Computed values

## CdHgZnTe3 in #156, ε_biax = -3.6% in the (0001) plane
PBE results
volume: 33.0 A^3/atom